Simulation summary

r2SCAN gives ZrAs2O7 [C2/c] (at 600 K) a lattice thermal conductivity (a) of 2.7 W/(m K), a lattice thermal conductivity (b) of 2.0 W/(m K) and a lattice thermal conductivity (c) of 2.9 W/(m K).

r2SCAN predicts that Ga2MnS4 [No. 111] (evaluated at temperature T = 600 K) has a lattice thermal conductivity (a) of 8.0 W/(m K), a lattice thermal conductivity (b) of 8.0 W/(m K) and a lattice thermal conductivity (c) of 4.2 W/(m K).

r²SCAN+U gives B2FeO4 [No. 2] (evaluated at temperature T = 300 K) a lattice thermal conductivity (a) of 19 W/(m K), a lattice thermal conductivity (b) of 11 W/(m K) and a lattice thermal conductivity (c) of 10 W/(m K).

r²SCAN+rVV10 gives Ca2Ga2O2Se3 [No. 164] (evaluated at temperature T = 300 K) a lattice thermal conductivity (a) of 11 W/(m K), a lattice thermal conductivity (b) of 11 W/(m K) and a lattice thermal conductivity (c) of 1.2 W/(m K).

r²SCAN+U gives GaNiO3 [No. 2] (evaluated at temperature T = 600 K) a lattice thermal conductivity (a) of 6.6 W/(m K), a lattice thermal conductivity (b) of 6.3 W/(m K) and a lattice thermal conductivity (c) of 6.9 W/(m K).

r²SCAN+rVV10 gives Cs2I6Pt [No. 225] (evaluated at temperature T = 300 K) a lattice thermal conductivity of 0.33 W/(m K), an isotopically pure lattice thermal conductivity of 0.33 W/(m K), a lattice thermal conductivity in 100 nm grains of 0.28 W/(m K), a lattice thermal diffusivity of 0.32 mm²/s, an isochoric heat capacity of 1.01 MJ/(m³ K) and a heat capacity weighted anharmonic linewidth percent of frequency of 6.3.

r2SCAN predicts that RhSnTi [No. 8] (evaluated at temperature T = 600 K) has a lattice thermal conductivity (a) of 4.0 W/(m K), a lattice thermal conductivity (b) of 4.5 W/(m K) and a lattice thermal conductivity (c) of 3.1 W/(m K).

r2SCAN gives BaGaNdO4 [No. 19] (evaluated at temperature T = 300 K) a lattice thermal conductivity (a) of 2.8 W/(m K), a lattice thermal conductivity (b) of 2.6 W/(m K) and a lattice thermal conductivity (c) of 2.8 W/(m K).

r2SCAN predicts that ZnSiAs2 [R3m] (at 600 K) (remark: metallic, and in good metals electrons carry most of the heat; the lattice part leaves out scattering by electrons, so may be too high) has a lattice thermal conductivity of 7.6 W/(m K), an isotopically pure lattice thermal conductivity of 7.6 W/(m K), a lattice thermal conductivity in 100 nm grains of 4.4 W/(m K), a lattice thermal diffusivity of 4.1 mm²/s, an isochoric heat capacity of 1.86 MJ/(m³ K) and a heat capacity weighted anharmonic linewidth percent of frequency of 2.5.

r2SCAN predicts that MgO6V2 [No. 15] (evaluated at temperature T = 300 K) has a lattice thermal conductivity of 3.5 W/(m K), an isotopically pure lattice thermal conductivity of 3.6 W/(m K), a lattice thermal conductivity in 100 nm grains of 3.0 W/(m K), a lattice thermal diffusivity of 1.6 mm²/s, an isochoric heat capacity of 2.21 MJ/(m³ K) and a heat capacity weighted anharmonic linewidth percent of frequency of 2.8.

r2SCAN gives O8TlV3 [No. 11] (evaluated at temperature T = 300 K) a lattice thermal conductivity of 1.2 W/(m K), an isotopically pure lattice thermal conductivity of 1.2 W/(m K), a lattice thermal conductivity in 100 nm grains of 1.1 W/(m K), a lattice thermal diffusivity of 0.53 mm²/s, an isochoric heat capacity of 2.23 MJ/(m³ K) and a heat capacity weighted anharmonic linewidth percent of frequency of 3.8.

r²SCAN+U predicts that CoGeIn2O6 [No. 146] (evaluated at temperature T = 300 K) has a lattice thermal conductivity (a) of 9.6 W/(m K), a lattice thermal conductivity (b) of 9.6 W/(m K) and a lattice thermal conductivity (c) of 9.4 W/(m K).

r²SCAN+U predicts that CrNiO4 [No. 63] (evaluated at temperature T = 300 K) has a lattice thermal conductivity (a) of 15 W/(m K), a lattice thermal conductivity (b) of 11 W/(m K) and a lattice thermal conductivity (c) of 12 W/(m K).

r2SCAN gives Ba5O21Y8Zn4 [No. 87] (evaluated at temperature T = 600 K) a lattice thermal conductivity of 2.0 W/(m K), an isotopically pure lattice thermal conductivity of 2.0 W/(m K), a lattice thermal conductivity in 100 nm grains of 1.8 W/(m K), a lattice thermal diffusivity of 0.73 mm²/s, an isochoric heat capacity of 2.78 MJ/(m³ K) and a heat capacity weighted anharmonic linewidth percent of frequency of 6.4.

r2SCAN gives Al6Ge5 [R-3c] (at 300 K) a lattice thermal conductivity (a) of 6.2 W/(m K), a lattice thermal conductivity (b) of 6.2 W/(m K) and a lattice thermal conductivity (c) of 7.0 W/(m K).

r²SCAN+rVV10 gives In2S3 [P61] (at 600 K) a lattice thermal conductivity of 1.1 W/(m K), an isotopically pure lattice thermal conductivity of 1.1 W/(m K), a lattice thermal conductivity in 100 nm grains of 0.80 W/(m K), a lattice thermal diffusivity of 0.70 mm²/s, an isochoric heat capacity of 1.57 MJ/(m³ K) and a heat capacity weighted anharmonic linewidth percent of frequency of 4.8.